GGA-PBEsol run on monoclinic HfScCu2Si2 (P21/m), +1.2% biaxial strain in the (100) plane finished: density of states within about 0.4 eV of the Fermi level = 0.450 states/eV per atom, energy relative to the unstrained cell = 3.846 meV/atom, mean in-plane stress, positive in tension = 3.417 GPa
HSE06 run on triclinic ZrTi3B2 (P-1), -0.75% biaxial strain in the (100) plane finished: density of states within about 0.4 eV of the Fermi level = 0.428 states/eV per atom, energy relative to the unstrained cell = 1.760 meV/atom, mean in-plane stress, positive in tension = -2.805 GPa
MS1 run on monoclinic Y6As2SbBi3 (C2/m), -4.5% uniaxial strain along [100], other dimensions held finished: density of states within about 0.4 eV of the Fermi level = 0.151 states/eV per atom
MS2 run on trigonal PbSi5Ge6 (P3m1) finished: density of states within about 0.4 eV of the Fermi level = 0.140 states/eV per atom
r²SCAN+rVV10 run on orthorhombic TaV2Ni6Mg3 (Cmmm) finished: density of states within about 0.4 eV of the Fermi level = 0.724 states/eV per atom
GGA-PBEsol run on rhombohedral Zr12AlGaO2 (R-3), +1% biaxial strain in the (0001) plane finished: density of states within about 0.4 eV of the Fermi level = 0.909 states/eV per atom, energy relative to the unstrained cell = 2.091 meV/atom, mean in-plane stress, positive in tension = 1.897 GPa
r²SCAN run on tetragonal Ni9ZnAs2 (P4/mmm) finished: density of states within about 0.4 eV of the Fermi level = 0.798 states/eV per atom, shear modulus (Hill average) = 81.40 GPa, Young's modulus (Hill average) = 215.4 GPa, elastic constant C11 = 284.8 GPa, elastic constant C12 = 162.8 GPa, elastic constant C13 = 165.0 GPa
GGA-PBEsol run on monoclinic NpCuTe2 (P21/c) finished: density of states within about 0.4 eV of the Fermi level = 1.679 states/eV per atom, spin polarisation near the Fermi level = 97.81 %, largest spin moment on one atom = 3.895 μB
r²SCAN run on rhombohedral RuCoNi2Si8 (R-3m), at 9 GPa finished: density of states within about 0.4 eV of the Fermi level = 0.228 states/eV per atom
r²SCAN run on tetragonal ZrMn2Cd3 (P4/mmm) finished: density of states within about 0.4 eV of the Fermi level = 0.540 states/eV per atom, largest spin moment on one atom = 3.916 μB
WC run on CaScMn2Ge2 (P-3m1), spins parallel finished: density of states within about 0.4 eV of the Fermi level = 0.852 states/eV per atom, spin polarisation near the Fermi level = -48.28 %, largest spin moment on one atom = 2.916 μB
HSE06 run on orthorhombic Mo3VS8 (Cmcm) finished: density of states within about 0.4 eV of the Fermi level = 0.239 states/eV per atom
GGA-PBEsol run on monoclinic In6NSb2PAs2 (Cm) finished: density of states within about 0.4 eV of the Fermi level = 0.152 states/eV per atom
GGA-PBEsol run on trigonal RaSr2Hg6As6 (P-31m) (remark: doubtful) finished: density of states within about 0.4 eV of the Fermi level = 0.106 states/eV per atom
GGA-PBEsol run on rock-salt nickel oxide, no spin finished: density of states within about 0.4 eV of the Fermi level = 0.956 states/eV per atom, energy relative to the ferromagnetic start = 14.17 meV per Ni atom
r²SCAN run on Hf3TiFe8 (R3m), -0.75% biaxial strain in the (10-10) plane (remark: doubtful) finished: density of states within about 0.4 eV of the Fermi level = 0.510 states/eV per atom, spin polarisation near the Fermi level = -5.23 %, largest spin moment on one atom = 2.472 μB, energy relative to the unstrained cell = 1.596 meV/atom, mean in-plane stress, positive in tension = -2.460 GPa